First-principles data

BaSrAg2Zn2 (P-3m1) by r2SCAN meta-GGA → resistivity times mean free path along worst axis 32.0 ×10⁻¹⁶ Ω m²
calcium lanthanum nitride (CaLa2N) (R3m, no. 160) by r2SCAN+rVV10 → resistivity times mean free path along worst axis 82.8 ×10⁻¹⁶ Ω m², spin polarisation of current -7 %
zirconium bismuth sulfide (Zr2BiS) (R3m, no. 160) by r2SCAN meta-GGA → resistivity times mean free path along worst axis 16.9 ×10⁻¹⁶ Ω m²
FeAl2 intermetallic (Pnma, no. 62) by r2SCAN meta-GGA → resistivity times mean free path along worst axis 34.4 ×10⁻¹⁶ Ω m²
RhPdGaAl intermetallic (P4mm, no. 99) by r2SCAN meta-GGA → resistivity times mean free path along worst axis 13.7 ×10⁻¹⁶ Ω m²
As3CaRh6Si (P-6m2, no. 187) by r2SCAN meta-GGA → resistivity times mean free path along worst axis 21.7 ×10⁻¹⁶ Ω m²
Y2ScPt4Ga3 intermetallic (P-4m2, no. 115) by r2SCAN meta-GGA → resistivity times mean free path along worst axis 31.9 ×10⁻¹⁶ Ω m²
magnesium titanium niobium nitride (Mg4TiNb3N8) (R-3m, no. 166) by r2SCAN meta-GGA → resistivity times mean free path along worst axis 36.5 ×10⁻¹⁶ Ω m²
manganese germanide (Mn5Ge3) (C2/c, no. 15) by r2SCAN meta-GGA → resistivity times mean free path along worst axis 20.4 ×10⁻¹⁶ Ω m², spin polarisation of current 63 %
Mg6ZnIn5 intermetallic (P2/m, no. 10) by r2SCAN meta-GGA → resistivity times mean free path along worst axis 11.5 ×10⁻¹⁶ Ω m²
potassium platinum neptunium oxide (K2PtNpO6) (I4/mmm, no. 139) by r2SCAN meta-GGA → resistivity times mean free path along worst axis 481 ×10⁻¹⁶ Ω m², spin polarisation of current -98 %
Sr2Pd6AuSb (C2/m) by r2SCAN meta-GGA → resistivity times mean free path along worst axis 33.2 ×10⁻¹⁶ Ω m²